First-principles data

[SevenNet-0 (machine-learned potential)] HfVSi in P4/nmm: B0 = 163 GPa
[SG4] Hg2Tl4SeS in P2/m: B0 = 20 GPa